Simulation summary

HSE06 on r²SCAN geometries predicts that an O atom (neighbours In at 2.08 Å (which has 5 O), In at 2.12 Å (4 O), In at 2.38 Å (4 O); H at 2.25 Å; 2.16 Å from the defect) at an O vacancy holding one H (charge -1; as H on metal; the missing O was bonded to 3 In and 1 Ga; nearest metals In at 1.6 Å, In at 1.8 Å, In at 2.2 Å, Zn at 3.5 Å and Ga at 3.6 Å) in InGaZnO4 in the amorphous state (remark: such values missed their lab check; a learned potential made the glass; metals trap two of the electrons, and in HSE06 such forms are almost never as stable as charge +1) has an oxygen-17 quadrupolar coupling C_Q of 5.14 MHz and a quadrupolar asymmetry parameter η_Q of 0.35.